Computed values

| Crystal | Symmetry | Functional | Electron effective mass [mₑ] |
|---|---|---|---|
| K4Be3O5 | C2/c, monoclinic | r²SCAN | 0.52 |